Calculated properties

| Compound | Symmetry | Method | Shear modulus [GPa] | Young's modulus [GPa] |
|---|---|---|---|---|
| Al13 As14 Sc1 | R3 | r²SCAN+rVV10 | 38 | 98 |